Simulation summary

When rocksalt CaO with 1 Ca replaced by Ba in a supercell of 16 formula units (stress-free, space group Im-3m, pseudocubic axes a ≤ b ≤ c, single domain at 0 K and fixed strain) is calculated with LDA (remark: not checked against measurements), the dielectric constant along c between fields of ±1 MV/cm is 18.8, the electric-field-induced polarisation in the c direction at 1 MV/cm is 1.58 μC cm⁻² and the energy storage density at 1 MV/cm along c is 0.79 J/cm³.
We ran PBEsol on perovskite SrZrO3 with 1 Ca for Zr and 1 O vacancy in 8 formula units (lowest arrangement found, stress-free, space group P1, pseudocubic axes a ≤ b ≤ c, single domain at 0 K and fixed strain) (remark: not checked against measurements; the cell is polar, so this may be a frozen ferroelectric's response) and found that its effective dielectric constant along the a axis over a ±1 MV/cm field range is 43.4, its P(1 MV/cm) − P(0) along a in the stiffer sense is 3.58 μC cm⁻², its stored energy density ∫E dP from 0 to 1 MV/cm along a, in the stiffer sense is 1.73 J/cm³, its electric-field-induced polarisation at 1 MV/cm along the softer of the ±a directions is 3.93 μC cm⁻² and its ESD at 1 MV/cm along a (softer bias polarity) is 1.97 J/cm³.
When magnesium- and tungsten-doped TiO$_{2}$ anatase (1 Mg and 1 W in place of titanium in 16 formula units) (most stable ordering found, fully relaxed to zero stress, SG Pmm2, axes of the undistorted anatase cell with a ≤ b, monodomain at 0 K, constant strain) is calculated with r²SCAN+rVV10 with PBEsol's Born charges and ε∞ (remark: this method missed its lab check), the effective dielectric constant along the a axis over a ±1 MV/cm field range is 62.2, the change in a-axis polarization from 0 to 1 MV/cm is 5.42 μC cm⁻² and the energy-storage density W at E = 1 MV/cm (E ∥ a) is 2.67 J/cm³.
When perovskite-type BaZrO$_{3}$ co-doped on the Zr sublattice with 1 In and 1 Nb per 8 formula units (lowest-energy configuration located, stress-free, space-group symmetry P-1, a$_{pc}$ ≤ b$_{pc}$ ≤ c$_{pc}$, clamped single domain at 0 K) is calculated with LDA (remark: not checked against measurements; its symmetry isn't settled), the effective dielectric constant along the a axis over a ±1 MV/cm field range is 58.9, the change in a-axis polarization from 0 to 1 MV/cm is 5.13 μC cm⁻² and the energy-storage density W at E = 1 MV/cm (E ∥ a) is 2.53 J/cm³.
We ran PBEsol on a perovskite cell of 8 CaTiO$_{3}$ units with co-substitution of 2 Ca by Bi and 2 Ti by Sc (constant-strain, single-domain values at 0 K for one stress-free quasirandom P1 structure, pseudocubic axes ordered a ≤ b ≤ c) (remark: the same calculation in r2SCAN+rVV10 missed its lab check; the perovskite cell's tilts and polarity may come from its cation order; seems to include a switch that may be irreversible; the cell is polar, so this may be a frozen ferroelectric's response; r2SCAN+rVV10 overestimates undoped CaTiO3's permittivity) and found that its b-axis relative permittivity between −1 and +1 MV/cm is 150, its induced polarisation along the b axis at 1 MV/cm, in the stiffer sense is 6.80 μC cm⁻², its charged energy density for a b-axis field of 1 MV/cm with the dielectrically stiffer polarity is 3.24 J/cm³, its electric-field-induced polarisation under 1 MV/cm in the more polarisable sense of the b axis is 19.63 μC cm⁻² and its energy-storage density W at E = 1 MV/cm (E ∥ b, softer polarity) is 8.94 J/cm³.
When Ruddlesden-Popper-type Sr$_{4}$Sn$_{3}$O$_{10}$ (σ = 0, P21/c, ideal-RP-cell axes a ≤ b, monodomain, 0 K, clamped (fixed-strain) response) is calculated with LDA (remark: not checked against measurements; the Ruddlesden-Popper cell can't hold tilts that may lower it), the b-axis relative permittivity between −1 and +1 MV/cm is 16.6, the induced polarization ΔP along b at E = 1 MV/cm is 1.39 μC cm⁻² and the energy storage density at 1 MV/cm along b is 0.69 J/cm³.